DFT results

Ag9Cu (space group P4/m) by DFT (PBEsol) -> DOS within ~0.2 eV of E<sub>F</sub> 0.262 states/eV per atom
PbCdSnTe<sub>3</sub>(100) surface (space group Imm2), film thickness 6.6 Å by DFT-LDA (remark: doubtful) -> DOS within ~0.2 eV of E<sub>F</sub> 0.386 states/eV per atom
AgCu<sub>6</sub>(11-20) surface (space group R-3), film thickness 10.2 Å by TM -> DOS within ~0.2 eV of E<sub>F</sub> 0.341 states/eV per atom
Pd<sub>3</sub>Se<sub>2</sub>(100) surface (space group Cmcm), film thickness 5.4 Å by HISS (remark: doubtful) -> DOS within ~0.2 eV of E<sub>F</sub> 0.288 states/eV per atom
Sc2TeSe (space group R-3m), (10-10) surface, 11.4 Å film by r2SCAN+D3(BJ) -> DOS within ~0.2 eV of E<sub>F</sub> 0.704 states/eV per atom
CaZn<sub>2</sub>Sn<sub>2</sub>(100) surface (space group I4/mmm), film thickness 6.7 Å by WC -> DOS within ~0.2 eV of E<sub>F</sub> 0.549 states/eV per atom
Sc<sub>4</sub>HfN<sub>5</sub>(010) surface (space group Immm), film thickness 8.9 Å by HSE06 hybrid DFT -> DOS within ~0.2 eV of E<sub>F</sub> 0.122 states/eV per atom
CoPt3Ni3 (space group Imm2), (010) surface, 5.4 Å film by r2SCAN meta-GGA -> DOS within ~0.2 eV of E<sub>F</sub> 0.957 states/eV per atom, spin polarisation in the vicinity of the Fermi level -59.77 %, largest atomic spin magnetic moment 2.202 μB
ZrCr6Ge6 (space group P6/mmm), (10-11) surface, 7.6 Å film by DFT (PBEsol) (remark: doubtful) -> DOS within ~0.2 eV of E<sub>F</sub> 0.809 states/eV per atom, spin polarisation in the vicinity of the Fermi level 0.80 %, largest atomic spin magnetic moment 0.904 μB
Sc<sub>2</sub>SiS(11-20) surface (space group R-3m), film thickness 7.4 Å by r2SCAN+rVV10 -> DOS within ~0.2 eV of E<sub>F</sub> 0.373 states/eV per atom
SrMgLaIn (space group P4mm), (110) surface, 5.6 Å film by HSE06 hybrid DFT -> DOS within ~0.2 eV of E<sub>F</sub> 0.814 states/eV per atom
Y<sub>2</sub>PtAl(110) surface (space group P4/mmm), film thickness 12.5 Å by LDA (VWN) -> DOS within ~0.2 eV of E<sub>F</sub> 0.658 states/eV per atom
FeGaGe(010) surface (space group Fddd), film thickness 6.4 Å by HSE06 hybrid DFT -> DOS within ~0.2 eV of E<sub>F</sub> 0.257 states/eV per atom, spin polarisation in the vicinity of the Fermi level -7.54 %, largest atomic spin magnetic moment 2.847 μB
Zr<sub>3</sub>Ta<sub>2</sub>C<sub>5</sub>, film, in (100) orientation,, ~14 Å thick ({211} of the parent cubic lattice), outermost Ta replaced by Cr by DFT (PBEsol) -> DOS within ~0.2 eV of E<sub>F</sub> 0.380 states/eV per atom, spin polarisation in the vicinity of the Fermi level 0.49 %, largest atomic spin magnetic moment 1.543 μB
Nb<sub>4</sub>CrN<sub>5</sub>(100) surface (space group I4/m), film thickness 3.4 Å by HSE06 hybrid DFT -> DOS within ~0.2 eV of E<sub>F</sub> 0.281 states/eV per atom, spin polarisation in the vicinity of the Fermi level -33.59 %
Sc<sub>5</sub>Pd<sub>4</sub>Al (space group P4/mmm) by BEEF-vdW -> DOS within ~0.2 eV of E<sub>F</sub> 0.678 states/eV per atom
Mg<sub>5</sub>Sc<sub>4</sub>(100) surface (space group I4/mmm), film thickness 9.4 Å by HSE06 hybrid DFT -> DOS within ~0.2 eV of E<sub>F</sub> 0.756 states/eV per atom
PtNi<sub>2</sub>(001) surface (space group I4<sub>1</sub>/amd), film thickness 11.0 Å by HSE06 hybrid DFT -> DOS within ~0.2 eV of E<sub>F</sub> 0.281 states/eV per atom, spin polarisation in the vicinity of the Fermi level -34.44 %, largest atomic spin magnetic moment 1.208 μB
Ti<sub>5</sub>CN<sub>4</sub> (space group I4/mmm) by r2SCAN meta-GGA -> DOS within ~0.2 eV of E<sub>F</sub> 0.378 states/eV per atom
Mg<sub>3</sub>Y<sub>2</sub>Au<sub>4</sub>, film, in (10-10) orientation,, ~8 Å thick, indexed on the ordered crystal's axes, outermost Au replaced by Cu by HSE12 -> DOS within ~0.2 eV of E<sub>F</sub> 0.350 states/eV per atom
V<sub>4</sub>WRu(100) surface (space group Cmmm), film thickness 10.5 Å by HSE06 hybrid DFT -> DOS within ~0.2 eV of E<sub>F</sub> 0.649 states/eV per atom
BaZn, (110) film, about 11 Å thick, with Zr for the outermost Ba by optB88-vdW -> DOS within ~0.2 eV of E<sub>F</sub> 1.219 states/eV per atom
TaRh<sub>2</sub>(001) surface (space group Cmcm), film thickness 9.7 Å by r2SCAN meta-GGA -> DOS within ~0.2 eV of E<sub>F</sub> 0.648 states/eV per atom
Ni<sub>2</sub>AuSn<sub>4</sub>(10-11) surface (space group R-3m), film thickness 3.6 Å by DFT (PBEsol) (remark: doubtful) -> DOS within ~0.2 eV of E<sub>F</sub> 0.824 states/eV per atom
Zr2ZnN (space group R-3m), (11-20) surface, 6.5 Å film by r2SCAN+SOC -> DOS within ~0.2 eV of E<sub>F</sub> 0.663 states/eV per atom
Rh2In5 (space group C2/m) by r2SCAN meta-GGA -> DOS within ~0.2 eV of E<sub>F</sub> 0.289 states/eV per atom
Ti7Ni3 (space group P63mc), (10-10) surface, 13.5 Å film by BLYP -> DOS within ~0.2 eV of E<sub>F</sub> 1.324 states/eV per atom
U<sub>2</sub>Ir<sub>2</sub>In (space group P4/mbm) by DFT (PBEsol) -> DOS within ~0.2 eV of E<sub>F</sub> 1.956 states/eV per atom, spin polarisation in the vicinity of the Fermi level 40.19 %, largest atomic spin magnetic moment 0.445 μB
Au3AgSn2 (space group Cmcm), (010) surface, 7.6 Å film by HSE06 hybrid DFT -> DOS within ~0.2 eV of E<sub>F</sub> 0.320 states/eV per atom
Ca2Rh6B (space group Fm-3m), (111) surface, 14.0 Å film by r2SCAN meta-GGA -> DOS within ~0.2 eV of E<sub>F</sub> 0.708 states/eV per atom
Mg<sub>2</sub>Ag<sub>3</sub>In(010) surface (space group Cmmm), film thickness 20.8 Å by HSE06 hybrid DFT -> DOS within ~0.2 eV of E<sub>F</sub> 0.250 states/eV per atom
Au3AgSn3 (space group R-3), (0001) surface, 11.5 Å film by r2SCAN meta-GGA (remark: doubtful) -> DOS within ~0.2 eV of E<sub>F</sub> 0.346 states/eV per atom